Calculated properties

crystal & space group & system & functional & remark & result \\
\hline
ordered Hf$_{0.5}$Zr$_{0.5}$O$_{2}$ & P2$_{1}$ & $\mathrm{Li_{i}}$, ordered phase of the alloy & r²SCAN with HSE06 band edges + a polaron self-interaction correction & the carriers may be the host's own; a lower state may be missing; such peaks were too low in GaN & E$_{em}$ (radiative h⁺ capture, initial charge 0) 3.95 eV \\
gaseous CuH(hfac) & - & name: (hexafluoroacetylacetonato)hydridocopper & binary-encounter-Bethe (BEB) theory on G0W0 levels//ωB97X-D3(BJ) & not checked against measurements & Maxwellian EII rate coefficient at kT_e = 2 eV 1.8e-16 m³/s; Maxwellian EII rate coefficient at kT_e = 3 eV 1.8e-15 m³/s; Maxwellian EII rate coefficient at kT_e = 5 eV 1.5e-14 m³/s; Maxwellian EII rate coefficient at kT_e = 10 eV 9.8e-14 m³/s \\
Nb & Im-3m & interstitial N next to a vacancy of Nb & DFT (PBEsol) & not checked against measurements & ΔE$_{f}$ relative to the most stable N site 2.62 eV \\
isolated Mo atom adsorbed on graphene at +1.5% biaxial strain & - & - & DFT (PBEsol) & the same calculation in r2SCAN+rVV10 missed its lab check on metal adatoms; functionals disagree on its spin & adsorption energy relative to the free atom (negative = bound) -1.038 eV \\
AlRu & Pm-3m & randomly placed Hf atoms on Al sites, Al-site fraction 24%, overall site fraction 11.8/100, no phonons, direction-averaged & LDA + Kubo-Greenwood on PBEsol geometries & - & electrical resistivity in the T → 0 limit 42.2 micro-ohm cm; residual electrical resistivity normalized by defect concentration 3.6 μΩ cm per % of sites \\
calcium-doped ZnS, rocksalt phase, doping level 33.3% of cation sites & - & σ = 0, single SQS configuration, Zn$_{32}$Ca$_{16}$S$_{48}$ & HSE06 on r²SCAN+rVV10 geometries & not checked against measurements & VBM relative to wurtzite, aligned at the anions 0.28 eV; CBO with respect to the wurtzite phase (anion-aligned, positive if higher than in wurtzite) -0.23 eV \\
clean Ge(111)-(2×2) with adatoms & - & reaction Al(CH3)3(g) → Al(CH3)2* + CH3* (dissociative adsorption; Al(CH3)2 goes to the Ge rest atom and CH3 to the Ge adatom) at an adatom and the nearest rest atom (bare Ge and bare Ge), 1.66 nm² simulation cell & r²SCAN+rVV10 & this method missed its lab check on barriers & E$_{a}$ from the adsorbed state 0.36 eV; TS energy vs. separated reactants -0.61 eV; E$_{a}$,rev 0.64 eV \\
cuprite Cu$_{2}$O & - & $\mathrm{Cl_{O}}$, spin-polarized, total moment 1 μB at charge state 0 and 0 μB at charge state -1, not the lowest-energy structure but a metastable one at charge state 0 & HISS & it has rearranged away from the named sites; one charge is never the lowest (negative U); such values missed their lab check & relaxation energy in charge state 0, from the equilibrium geometry of charge state -1 0.41 eV; relaxation energy in charge state -1, from the equilibrium geometry of charge state 0 0.32 eV \\
amorphous In-Zn-O with In:Zn = 5:1 & - & O atom (bonded to 3 In; 3.41 Å from the defect) at interstitial H (charge -1; as H on metal; nearest metals In at 1.9 Å, In at 1.9 Å, In at 2.3 Å, In at 3.0 Å and Zn at 3.6 Å) & r2SCAN meta-GGA & such values missed their lab check; a learned potential made the glass; usually not the lowest form at this charge & ¹⁷O NMR quadrupolar coupling parameter C_Q 3.30 MHz; EFG tensor asymmetry 0.70 \\
amorphous hydrogenated silicon carbide (a-SiC:H) containing 42 at.% hydrogen (Si$_{40}$C$_{44}$H$_{60}$ model) & - & reaction Si-C + HBr → Si-Br + H-C of one molecule with one Si-C bond, at one 1.88 Å bond picked for a low transition state, with the attacked Si bonded to 3 C and 1 Si, and the leaving C to 2 H and 2 Si at angles of 111°, 111° and 112° to the bond, with the molecule beside it, before it reacts & r²SCAN+rVV10 & the glass is a bond-switching model & internuclear distance r between the attacked silicon and the leaving carbon 1.88 Å; internuclear distance r between the attacked silicon and the bromine of the attacking molecule 4.08 Å; distance between the Br of the molecule and the transferred H 1.47 Å; distance between the leaving C and the transferred H 3.53 Å \\
amorphous In-Ga-O with In:Ga = 1:2 & - & In atom (bonded to 5 O at 2.10 to 2.26 Å), pristine structure from quench run 8 & r²SCAN with semicore states & such values missed their lab check, which had only other elements; a learned potential made the glass & C_Q(¹¹⁵In) 171 MHz \\
N$_{2}$H$_{4}$ on Rh(211) precovered with C5HF6O2 (hfac) at 1.7 per nm² & - & 1.78 nm² cell, hfac: hexafluoroacetylacetonate & rev-vdW-DF2 & the layer rearranges into a higher form than its reference, and a lower one may exist; the layer has a lower arrangement that the search missed; the search may have missed a lower arrangement of the layer & d$_{min}$(N–Rh), adsorbate N to surface Rh 2.13 Å; maximum N-H bond length within the adsorbate 1.06 Å; internal N-N bond length of the adsorbate 1.46 Å \\
aqueous-phase oxidation of the Si-Si bond of SiH$_{3}$-SiH$_{3}$ (Si cluster model) by HO$_{2}$⁻ & - & 4 more waters included explicitly, 1 mol dm⁻³ etchant, oxidation proceeds stepwise & PBE0-D3(BJ)/SMD//B3LYP-D4 & this method missed its lab check & G(reactant complex) − G(separated reactants) at 25 °C 23.2 kJ mol⁻¹; Gibbs free energy of the first transition state (Si-O bond formation) relative to the separated reactants at 25 °C 34.3 kJ mol⁻¹; ΔG(separated reactants → intermediate adduct) at 25 °C 26.2 kJ mol⁻¹; relative Gibbs energy of TS2 at 25 °C (forming Si-O, breaking Si-Si and O-O, transferring H, separated reactants = 0) 51.1 kJ mol⁻¹; free energy of the product complex with respect to the isolated reactants at 25 °C -482.4 kJ mol⁻¹ \\
amorphous SiO$_{2}$ with an amorphous Al$_{2}$O$_{3}$ overlayer & - & O atom (bonded to 1 H at 0.97 Å and 2 Si at 1.71 to 1.76 Å; bonded to the added H; 2.3 Å into the amorphous SiO2 from the interface) at interstitial H (charge +1; 3.3 Å into the amorphous SiO2 from the interface) in a stack & HSE06 ΔSCF & atoms' shifts narrowly missed their lab check; one small model of the interface & O 1s binding energy shift with respect to the same atom without the defect 4.45 eV \\
TaN & P-62m & $\mathrm{Ru_{Ta}}$, lowest-energy inequivalent site & r2SCAN meta-GGA & - & q$_{Bader}$(Ru) 0.09 e; Ru magnetic moment 0 Bohr magnetons; trace of the relaxation volume tensor -0.7 Å3; d$_{min}$(Ru-N) 2.08 Å; d$_{min}$(Ru-Ta) 2.44 Å \\
Si$_{0.5}$Ge$_{0.5}$(100) bearing OH at the Si end and H at the Ge end of each dimer, zigzagging along the dimer row & - & band of the Si-O stretch of OH bonded to Si (mixed with the motion of the slab's own bonds; bend of OH bonded to Si; 2 modes per cell) at the reacting site after the step O-H* + HfCl4 → O-HfCl3* + HCl, slab model with a cell area of 1.2 nm² & r²SCAN+rVV10 & one random arrangement of the alloy; the product may have lower forms & mean bond length ⟨r⟩ of the stretching bonds 1.652 Å; Cartesian harmonic force constant k coupling the two atoms along their bond 25.0 eV/Å²; fraction of the band's vibrational character from the assigned motion 58 % \\
cubic Y2O3 & Ia-3 & Al on Y's site, on the Y site with 6 O neighbours at a mean 2.28 Å, net spin 1 μB at charge +1 and 0 μB at charge 0 & r2SCAN meta-GGA & such energies were too low in their lab check & vertical emission energy for radiative electron capture at charge state +1 3.45 eV \\
the gas-phase silylation InF3 + Si2Cl6 → In(SiCl3)F2 + SiCl3F & - & - & PBE0-D3(BJ)//ωB97X-D3(BJ) & not checked against measurements & enthalpy barrier at 298 K with respect to the free reactants on the singlet potential energy surface 15.9 kJ mol⁻¹ \\
amorphous indium gallium zinc oxide with an atomic ratio of In:Ga:Zn = 1:3:2 & - & O atom (bonded to 3 Ga; 2.55 Å from the defect) at an O vacancy with one H 2.6 Å away (charge -1; as H on metal; the missing O was bonded to 1 Ga and 3 Zn; the metals nearest to the vacant site are Ga at 1.5 Å, Zn at 1.7 Å, Zn at 1.8 Å, Zn at 3.0 Å and Ga at 3.3 Å) & r2SCAN meta-GGA & such values missed their lab check; a learned potential made the glass; metals trap two of the electrons, and in HSE06 such forms are almost never as stable as charge +1 & ¹⁷O NMR quadrupolar coupling parameter C_Q 4.02 MHz; EFG tensor asymmetry 0.61 \\
charge-compensated Ba-doped tetragonal Hf$_{0.5}$Zr$_{0.5}$O$_{2}$ (P42/nmc) with Ba on 3.12% of cation sites and vacancies on 1.56% of O sites & - & lattice-matched to the polar phase's (111) plane under -3% biaxial strain, own minimum-energy orientation, cation disorder from a single Zr$_{16}$Hf$_{15}$BaO$_{63}$ SQS & HSE06 on r²SCAN+rVV10 geometries & the same calculation in r2SCAN+rVV10 missed its lab check; the tetragonal cell is distorted, and is tetragonal only on average & film energy relative to the polar orthorhombic phase (Pca2_1) film -47.5 meV per formula unit \\
In_Al near the a-Al$_{2}$O$_{3}$/a-InGa$_{3}$Zn$_{2}$O$_{8}$ interface & - & at a depth of 4.8 Å in amorphous Al$_{2}$O$_{3}$ from interface 2, 5-fold coordinated by O & HSE06 hybrid DFT & one site in one model; shallow levels aren't counted & only stable charge state within the gap of amorphous InGa$_{3}$Zn$_{2}$O$_{8}$ 0.00 e \\
(001)-oriented anatase TiO$_{2}$ after surface hydroxylation (4.7 × 10¹⁴ terminal OH groups/cm²) & - & surface Ti atom (bonded to 5 O, and to C of the adsorbate; 1.5 Å below the adsorbate-free surface's top heavy atom) beside intact adsorbed 1,3-dimethylimidazol-2-ylidene, adsorption density 0.78 nm⁻² & PBEsol ΔSCF on r²SCAN+rVV10 geometries & the real surface's full reconstruction is left out; at best metastable, as a reacted form is lower; less sure for a transition metal in a compound & Ti 2p3/2 binding energy shift relative to the substrate peak -0.14 eV \\
amorphous In-Zn-O with In:Zn = 1:5 & - & O atom (bonded to 2 In and 2 Zn; 3.23 Å from the defect) at interstitial H (charge -1; as a hydroxyl; nearest metals Zn at 2.0 Å, Zn at 2.3 Å, Zn at 2.5 Å, Zn at 2.5 Å and Zn at 2.8 Å) & LAK on r²SCAN geometries & such values missed their lab check; a learned potential made the glass; it may ionize in a larger cell; metals trap two of the electrons, and in HSE06 such forms are almost never as stable as charge +1 & ¹⁷O NMR quadrupolar coupling parameter C_Q 2.13 MHz \\
Al substituting for Si at the (114)[1-10] symmetric tilt grain boundary in C11b WSi2 & - & substituting for Si 1.7 Å from the boundary plane, one solute atom per 0.82 nm² & r2SCAN meta-GGA & not checked against measurements & E$_{seg}$ relative to a substitutional site in bulk WSi$_{2}$ (negative if bound) 0.16 eV \\